Computed values

When rhombohedral AsAt3 [R-3] is calculated with DFT-PBEsol, the conduction-band effective mass is 0.36 mₑ.
When monoclinic Cu2CoIrS4 [Pm] is calculated with r2SCAN+rVV10, the conduction-band effective mass is 0.52 mₑ.
When triclinic ZnScAlSe3Te [P1] is calculated with DFT-PBEsol, the conduction-band effective mass is 0.50 mₑ.
When tetragonal BeZnTe2 [I-42d] is calculated with TASK, the conduction-band effective mass is 0.36 mₑ.
When monoclinic Ge2BiSbTe5 [Cm] is calculated with MGGAC (remark: doubtful: the gap is so narrow that the bands may be inverted), the conduction-band effective mass is 0.11 mₑ.
When monoclinic Sn2Ge2Se3Te [Pm] is calculated with rVV10, the conduction-band effective mass is 0.30 mₑ.
When CaMg3Ta2N6 [P1] is calculated with DFT (LDA), the conduction-band effective mass is 1.22 mₑ.
We ran hybrid DFT (HSE06) on BeHg4SSe4 [R3m] and found that its conduction-band effective mass is 0.04 mₑ.
When triclinic MgBi2F12 [P-1] is calculated with r2SCAN+D3(BJ), the conduction-band effective mass is 0.96 mₑ.
We ran GFN1-xTB (tight binding) on cubic InB3N4 [P-43m] and found that its conduction-band effective mass is 0.65 mₑ.
When Ga4Al2AsSb5 [P3m1] is calculated with hybrid DFT (HSE06) (remark: doubtful: the gap is so narrow that the bands may be inverted), the conduction-band effective mass is 0.06 mₑ.
We ran DFT (r2SCAN) on Ca4Mg4SeSTe6 [Pm] and found that its conduction-band effective mass is 0.28 mₑ.
We ran r2SCAN+D3(BJ)-ATM+SOC on orthorhombic Fr2S3 [Cmc2_1] and found that its conduction-band effective mass is 0.65 mₑ.
We ran DFT (LDA) on tetragonal Rb2PoCl6 [I4/m] and found that its conduction-band effective mass is 0.57 mₑ.
We ran HSE06+D3(BJ) on orthorhombic InAlTe3 [Cmc2_1] and found that its conduction-band effective mass is 0.46 mₑ.
We ran DFT (LDA) on Sr2ZnO3 [Immm] and found that its conduction-band effective mass is 0.59 mₑ.
We ran hybrid DFT (HSE06) on hexagonal CsZnSb [P-6m2] and found that its conduction-band effective mass is 0.09 mₑ.
When orthorhombic Na2GeClBr3 [Immm] is calculated with DFT-PBEsol, the conduction-band effective mass is 0.15 mₑ.
We ran AM05 on rhombohedral MgCd2WO6 [R3] and found that its conduction-band effective mass is 0.80 mₑ.
When orthorhombic TaNbSb2O10 [Amm2] is calculated with DFT-PBEsol, the conduction-band effective mass is 0.98 mₑ.
When triclinic Zr2SnS5Te [P1] is calculated with r2SCAN+D3(BJ), the conduction-band effective mass is 0.55 mₑ.
When Sr2ScSbO6 [R-3] is calculated with DFT (r2SCAN), the conduction-band effective mass is 0.63 mₑ.
We ran PBEsol+D3 on rhombohedral In3GaSe2S2 [R3m] and found that its conduction-band effective mass is 0.09 mₑ.
We ran DFT-PBEsol on tetragonal Al2Se5 [I4/m] and found that its conduction-band effective mass is 0.57 mₑ.